DFT results

Q: What does HSE give for Na3OI (space group P6_3/mmc)?
A: The theoretical band-gap energy is 1.59 eV.

Q: What does HSE give for Be2MgH6 (space group C2)?
A: The theoretical band-gap energy is 6.27 eV.

Q: What does HSE give for Tl2Te (space group R-3m)?
A: The theoretical band-gap energy is 0.00 eV.

Task: estimate the DD-r2SCANH result for BeSiO3 (space group I-42d).
Answer: theoretical band-gap energy 9.86 eV

Task: estimate the r²SCAN result for MnAsO4·H2O (space group C2/c).
Answer: theoretical band-gap energy 1.80 eV

Q: What does r²SCAN give for Sn4PdCs4 (space group P4_2/n)?
A: The theoretical band-gap energy is 0.95 eV.

Task: estimate the HSE result for TaBa2Li3N4 (space group C2/c).
Answer: theoretical band-gap energy 3.41 eV

Task: estimate the HSE result for Pb2Bi4Sb2Te11 (space group R-3m).
Answer: theoretical band-gap energy 0.95 eV

Task: estimate the r²SCAN result for Na3Ru4O12 (space group R-3m).
Answer: theoretical band-gap energy 0.00 eV

Q: What does r2SCAN+U give for Mn7Sr7O19 (space group P2/m)?
A: The theoretical band-gap energy is 1.17 eV.

Q: What does HSE give for Bi2Sr2Ra (space group P-3m1)?
A: The theoretical band-gap energy is 1.29 eV.

Task: estimate the r²SCAN result for La3RhAu5 (space group Amm2).
Answer: theoretical band-gap energy 0.00 eV